crystal  system  method  remark  change in adsorption energy relative to the clean surface (positive = weaker binding) [eV]
MoOCl4 on the (110) surface of molybdenum precovered with 10.7 CO species per nm²  in-plane cell area 1.12 nm²  optB88-vdW//rev-vdW-DF2  the same calculation in rev-vdW-DF2 missed its lab check on clean surfaces; a pose with a barely broken bond is lower; an adsorbed state may be short-lived; it may split as it lands; it binds differently on the clean surface  5.46